First-principles data

initially bare Cu(110), then modified (added Br: 1.4 per nm²), recoil ejection of Br from the surface, kick along the outward normal to the Br atom, which has 2 Br-Cu bonds to the surface and is outermost, 0.72 nm² cell at 0 K, one trajectory after a recoil of 3.864 eV by r2SCAN molecular dynamics -> peak magnitude of the restoring force acting on the Br recoil 1.81 eV/Å, vertical distance risen by Br at the point of strongest force 0.60 Å, outgoing angle θ_out measured from the normal as the Br gets clear of the surface 0 degrees, E_kin,∥(Br) on clearing the surface 0.00 eV, kinetic energy of the substrate when Br clears the surface 0.14 eV, displacement of the most displaced slab atom as the bromine atom clears the surface 0.18 Å